Calculated properties

| compound | system | method | remark | 0 K thermochemical threshold energy [eV] |
|---|---|---|---|---|
| gas-phase ion-pair formation e⁻ + CuCl(NCMe) → Cu(NCMe)⁺ + Cl⁻ + e⁻ | NCMe: acetonitrile | B2GP-PLYP-D3(BJ)//ωB97X-D3(BJ) | not checked against measurements | 7.11 |
| gas-phase dissociative ionization e⁻ + BH(OiPr) → BH + OiPr⁺ (rearranged) + 2 e⁻ | - | CCSD(T)//ωB97X-D3(BJ) | not checked against measurements | 10.74 |
| gas-phase dissociative ionization e⁻ + BH2(NMe2) → BH2⁺ + NMe2 + 2 e⁻ | - | PBE0-D3(BJ)//ωB97X-D3(BJ) | not checked against measurements | 13.94 |
| the gas-phase ion-pair formation e⁻ + MoO(OMe) → MoO⁻ + OCH3⁺ (rearranged) + e⁻ | - | PBE0-D3(BJ)//ωB97X-D3(BJ) | not checked against measurements; a ground state's spin is unsure | 10.77 |
| gas-phase dissociative ionization e⁻ + ZrCl(OMe)3 → Zr(OMe)3⁺ + Cl + 2 e⁻ | - | ωB97M-V//ωB97X-D3(BJ) | not checked against measurements | 11.07 |
| the gas-phase dissociative electron attachment e⁻ + GaMe3(PH3) → GaMe3⁻ + PH3 | - | PBE0-D3(BJ)//ωB97X-D3(BJ) | not checked against measurements | 0.46 |
| the gas-phase dissociative ionization e⁻ + TiF2(NMe2) → TiF2 + NMe2⁺ + 2 e⁻ | - | CCSD(T)//ωB97X-D3(BJ) | not checked against measurements; a ground state's spin is unsure; the ion is taken intact, though it has a lower isomer | 12.86 |
| electron-induced loss of a singly charged oxygen cation from gas-phase Sn(O)H leaving neutral SnH and 2 free electrons | - | ωB97M-V//ωB97X-D3(BJ) | not checked against measurements | 17.31 |
| gas-phase ion-pair formation e⁻ + SiH3(OSiMe3) → SiH3⁻ + OSiMe3⁺ (rearranged) + e⁻ | - | r2SCAN-D4//ωB97X-D3(BJ) | not checked against measurements | 10.03 |
| gas-phase ionizing electron–CH$_{2}$FCH$_{2}$F collision yielding F + CH$_{2}$FCH$_{2}$⁺ + 2e with the ion in a rearranged structure | parent molecule: 1,2-difluoroethane | CCSD(T)//ωB97X-D3(BJ) | - | 12.50 |
| neutral Cl loss channel in DEA to gaseous SnCl$_{4}$(NH$_{3}$) leaving SnCl$_{3}$(NH$_{3}$)⁻ as a loosely bound complex | - | B2GP-PLYP-D3(BJ)//ωB97X-D3(BJ) | not checked against measurements | -0.29 |
| the gas-phase dissociative ionization e⁻ + AlO2 → AlO + O⁺ + 2 e⁻ | - | ωB97M-V//ωB97X-D3(BJ) | not checked against measurements | 17.60 |
| electron-induced loss of a singly charged iodine cation from gas-phase SiBrI leaving neutral SiBr and 2 free electrons | - | ωB97M-V//ωB97X-D3(BJ) | not checked against measurements | 13.20 |
| the gas-phase dissociative electron attachment e⁻ + CrO2Cl2 → CrO2Cl + Cl⁻ | - | B2GP-PLYP-D3(BJ)//ωB97X-D3(BJ) | not checked against measurements; the double hybrid and the other functionals disagree; spin-contaminated | 2.78 |
| the gas-phase dissociative electron attachment e⁻ + BCpCl2 → BCpCl⁻ + Cl | - | B2GP-PLYP-D3(BJ)//ωB97X-D3(BJ) | not checked against measurements | 3.42 |
| electron-induced loss of a singly charged chlorine cation from gas-phase IrCl(CO) leaving neutral Ir(CO) and 2 free electrons | - | CCSD(T)//ωB97X-D3(BJ) | not checked against measurements | 16.19 |
| gas-phase dissociative electron attachment e⁻ + ZrCl3(NHtBu) → ZrCl2(NHtBu)⁻ + Cl | - | B2GP-PLYP-D3(BJ)//ωB97X-D3(BJ) | not checked against measurements | 4.26 |
| gas-phase dissociative ionization e⁻ + MoCp2Me → MoCp2⁺ + CH3 + 2 e⁻ | - | PBE0-D3(BJ)//ωB97X-D3(BJ) | not checked against measurements | 7.53 |
| gas-phase dissociative electron attachment e⁻ + AlMe(OEt) → Al(OEt) + CH3⁻ | - | CCSD(T)//ωB97X-D3(BJ) | not checked against measurements | 1.28 |
| reaction ZnO(g) + e⁻ → Zn⁺(g) + O⁻(g) + e⁻ | - | CCSD(T)//ωB97X-D3(BJ) | not checked against measurements; the neutral has a lower form | 9.05 |
| the gas-phase dissociative electron attachment e⁻ + Zn(CH2Ph)Cl → Zn(CH2Ph)⁻ + Cl | - | r2SCAN-D4//ωB97X-D3(BJ) | not checked against measurements | 3.21 |
| the gas-phase ion-pair formation e⁻ + SeH(SH) → Se(SH)⁺ + H⁻ + e⁻ | - | PBE0-D3(BJ)//ωB97X-D3(BJ) | not checked against measurements; a ground state's spin is unsure | 11.22 |
| e + WHF$_{4}$ → H + WF$_{4}$+ + 2e (dissociative ionization, gas phase) | - | CCSD(T)//ωB97X-D3(BJ) | not checked against measurements | 11.36 |
| the gas-phase ion-pair formation e⁻ + SiMe3(iPr) → SiMe2(iPr)⁺ + CH3⁻ + e⁻ | - | r2SCAN-D4//ωB97X-D3(BJ) | not checked against measurements | 9.92 |